Calculated properties

Within r2SCAN+D3(BJ)-ATM+SOC, BaMg2Si2O7 (C2/c) (+2% uniaxial strain along [100], other dimensions held) is found to have a me* of 0.43 m₀.

CaRuAs (P4/nmm) was studied in HSE06+D3(BJ), where its compression modulus equals 103 GPa.

Al₂B₃Ga₂Sb₇ (#160) was studied in r2SCAN, where its calculated band-gap energy equals 0.00 eV.

ordered BaSi₀.₅Ge₀.₅Te₃ (#1) was studied in r2SCAN, where its V/N equals 38.1 Å^3/atom.

Within PBEsol, BiFeGa₂O₆ (#146) (remark: not the ground state) is found to have a harmonic mean of the directional hole effective masses of 2.343 m₀, a Voigt–Reuss–Hill shear modulus of 64.46 GPa, a polycrystalline Young's modulus (Hill) of 171.0 GPa, an elastic constant C11 of 290.2 GPa, an elastic constant C12 of 151.8 GPa and an elastic constant C13 of 99.31 GPa.

RuNi2Cu2Al5 (P4mm) was studied in PET-OMat-S (machine-learned potential), where its minimum optical phonon frequency ω_min at the Γ point (imaginary modes negative) equals 81.79 cm^-1.

Ag₃Pd₂ (#166) was studied in r2SCAN, where its crystallographic density Dx equals 10.97 g cm⁻³, its mean NN distance equals 2.823 Å, its cell length a equals 2.846 Å, its lattice parameter c equals 34.72 Å and its ⟨dNN⟩ (Pd site, 12-fold coordination) equals 2.835 Å.

Within PBEsol+SOC, Ba₂FeO₆Ru (#225) is found to have a density of states within about 0.2 eV of the Fermi energy of 0.820 states/eV per atom, a largest local magnetic moment (spin contribution) of 3.724 μB and a maximum on-site orbital magnetic moment (absolute value) of 0.045 μB.

Within r2SCAN+D3(BJ), C₆H₆O₇ (#19) (remark: doubtful) is found to have a me* of 6.10 m₀.

GdLaO₃ (#13) was studied in HISS, where its calculated band-gap energy equals 5.97 eV.

Within r2SCAN, AgCdAsS4 (I-4) is found to have a harmonic mean of the directional hole effective masses of 0.864 m₀, a Voigt–Reuss–Hill shear modulus of 10.24 GPa, a polycrystalline Young's modulus (Hill) of 27.65 GPa, an elastic constant C11 of 40.45 GPa and an elastic constant C12 of 19.80 GPa.

Within LAK, Al₃Bi₃InP (#25) is found to have a density of states within about 0.2 eV of the Fermi energy of 0.018 states/eV per atom.

Within PBEsol, Al₂AsInP₂ (#44) is found to have a me* of 0.34 m₀.

ordered HfTa₀.₅Nb₀.₅S₄ (#156) was studied in rVV10, where its elastic constant C33 equals 48.89 GPa, its elastic constant C44 equals 12.53 GPa and its Voigt-Reuss-Hill Poisson ratio ν_VRH equals 0.235.

Lu3PBi2 (P-3m1) was studied in vdW-DF, where its calculated band-gap energy equals 0.00 eV.

VSiCSn (Pmm2) was studied in PBEsol, where its E_f equals 0.81 eV per atom.